Task: estimate the RPBE//rev-vdW-DF2 result for the reaction B2* → 2 B* on Ru(10-15) (remark: not checked against measurements).
Answer: ΔE of reaction with adsorbates at infinite separation -0.88 eV

Task: estimate the rev-vdW-DF2//r2SCAN+rVV10 result for the etch step *MoBr + *Br → MoBr2(g) (the Mo is an adatom, and takes Br from the terrace) on Br-covered Mo(110) (3.6 Br atoms per nm² on the terrace) (lateral cell area of 1.12 nm²) (remark: not checked against measurements).
Answer: reaction energy with the products still adsorbed -0.05 eV